Computed values

Crystal & Space group & Functional & Electronic DOS at the Fermi energy [per eV per atom] \\
\hline
OsAgAc₂O₈ & No. 2 & r²SCAN & 0.19 \\
Rh₂Ca₃Si₂ & No. 57 & r²SCAN & 0.35 \\
Ru2MnSi & P4/mmm & r²SCAN & 0.30 \\
ScCo2P2 & P4/nmm & r²SCAN & 0.45 \\
LaFeC2 & P41 & r²SCAN & 0.042 \\
YPbSn & Cmcm & r²SCAN & 0.42 \\
Ni₄SrSi₆ & No. 121 & r²SCAN & 0.34 \\
Pd₂Ba₃P₃ & No. 63 & r2SCAN+rVV10 & 0.27 \\
Al₂Au₂PdNiTi₂ & No. 115 & r²SCAN & 0.58 \\
SnZrSe₂ & No. 166 & r2SCAN+rVV10 & 0.49 \\
MnMoP & No. 62 & r²SCAN & 0.45 \\
La6P2NSe3 & C2/m & r2SCAN+rVV10 & 0.40 \\
Ca3LaIn4 & P4/mmm & r²SCAN & 0.48 \\
Ga₂Ag₃Sc₂ & No. 65 & r²SCAN & 0.52 \\
Bi₄Au₂YLa & No. 99 & r2SCAN+rVV10 & 0.37 \\
FeTi₂Hf₈Sb₅ & No. 97 & r²SCAN & 0.66 \\